* Nb-substituted R3m InGaZnO$_4$ (In-site fraction 6.25%, dopant density 7.7×10²⁰ cm⁻³), Ga and Zn in separate layers, periodic neutral dopants, undoped r2SCAN lattice, site symmetry 3m, no SOC: LAK on r2SCAN geometries (remark: not checked against measurements; another form is close in energy, and other methods may prefer it) E − E$_{VBM}$ of the second-lowest majority-spin Nb d level in the conduction band, band average 3.33 eV, bottom of the second-lowest majority-spin Nb d level in the conduction band above the valence band edge 3.31 eV, top of the second-lowest majority-spin Nb d-derived conduction-band level, measured from the valence band maximum 3.34 eV, filling of the second majority-spin Nb d level counted up from the lowest, in the conduction band 0.0 %, fraction on the niobium atom of the second-lowest majority-spin Nb d level in the conduction band 75 %